Sr2BiF2 [I4/mmm] by r²SCAN+rVV10 → V/N 23.4 A^3/atom
V2WO6 [P-31m] by r²SCAN+U → bulk modulus B 249 GPa